First-principles data

Calculations on orthorhombic NbW₃C₄ in Cmm2, No. 35 with HSE yield a computed band gap of 0.00 eV. With HSE, we obtain for orthorhombic Ga₃PN₂ in Cmc2₁, No. 36 (keeping the Ga₃AsN₂ lattice) a computed band gap of 2.61 eV.